DFT results

compound & symmetry & case & theory & strain energy [meV per atom] & uniaxial stress (+ tensile, − compressive) [GPa] \\
\hline
ordered WS0.75Se1.25 & No. 8 & -1.5% uniaxial strain along [010] & PBE+D3(BJ) & 3.058 & -3.375 \\